Calculations on PdAg2Au4 (space group Cmmm) with r2SCAN meta-GGA yield an ε2^inter(0.5 eV) of 37, an ε2^inter(0.75 eV) of 22, an ε2^inter(1 eV) of 15, an ε2^inter(1.25 eV) of 14, an ε2^inter(1.5 eV) of 11 and an ε2^inter(2 eV) of 9.4. With r2SCAN meta-GGA, we obtain for Al4AgPt3Y2 (space group #115) an ε2^inter(3 eV) of 5.4 and an ε2^inter(5 eV) of 7.7.